| compound | space group | case | method | result |
|---|---|---|---|---|
| triclinic CsBaYAl2V8Si14O46 | P1, no. 1 | - | r²SCAN+U+rVV10 | V/N 18.0 Å3/atom |
| Cs2CdGe4 | Fddd | - | HSE06 hybrid DFT | calculated bandgap 1.43 eV |
| orthorhombic NaMn3CrTe5 | Ama2, no. 40 | - | r2SCAN meta-GGA | calculated bandgap 0.13 eV |
| Li3C2I | Cm | - | r2SCAN meta-GGA | net magnetic moment μ 0.00 Bohr magnetons per atom |
| monoclinic Bi2TeSe5 | Pm, no. 6 | - | r²SCAN+rVV10 | V/N 26.4 Å3/atom |
| triclinic Ag2ScCl7 | P-1, no. 2 | - | r²SCAN+rVV10 | ΔEf -1.34 eV per atom |
| tetragonal Cr2GaGe | I4/mmm, no. 139 | - | r2SCAN meta-GGA | net magnetic moment μ 0.00 Bohr magnetons per atom |
| MnCoGa2 | P4/mmm | (110) surface | r2SCAN meta-GGA | work function 4.64 eV |
| orthorhombic Mn2CoGa | Cmcm, no. 63 | - | r2SCAN meta-GGA | theoretical density 7.58 g/cc; decomposition energy ΔEd (compound minus competing phases) -37 meV atom⁻¹; cohesive energy per atom 3.78 eV per atom; total density of states (TDOS) at EF 0.40 per eV per atom |
| orthorhombic LaYNiS5 | Pmc2_1, no. 26 | - | r²SCAN+rVV10 | ΔEf -1.62 eV per atom |
| Nb2SiO5 | P-1 | - | r2SCAN meta-GGA | ΔEf -2.73 eV per atom |
| monoclinic CuNiF8 | P2/c, no. 13 | - | HSE06 hybrid DFT | calculated bandgap 1.57 eV |